Simulation summary

Formula; System; Theory; Remark; Energy to remove a neutral HfF3 fragment to infinity without any relaxation [eV]
initially bare amorphous HfO2 surface modified by 15.1 added HF per nm²; recoil ejection of HfF3 from the surface, HfF3 recoiling as a unit along the outward normal, bound to the surface by 3 Hf–F bonds, its Hf initially 1.54 Å below the uppermost atom, 1.19 nm² supercell at 0 K; HSE06 on r²SCAN geometries; "not checked against measurements; a learned potential made the glass"; 11.22